{"compound": "Al1 C3 Ta4", "space_group": "P63/mmc, No. 194", "method": "vdW-DF2", "c33 [GPa]": 369, "c44 [GPa]": 108, "c66 [GPa]": 139}
{"compound": "alpha-uranium disilicide", "method": "optB88-vdW", "U spin moment [Bohr magnetons]": 1.82}
{"compound": "lanthanum zirconate pyrochlore", "observed": "a = 10.774 Å (pyrochlore, powder XRD)", "method": "revPBE", "unit-cell parameter a [angstrom]": 10.918}
{"compound": "pyrite-type rhodium diselenide", "observed": "RhSe2 (IrSe2 structure, Pnma): optical gap 0.6 eV (polycrystal, n-type)", "method": "r²SCAN0", "theoretical band-gap energy [eV]": 0.00}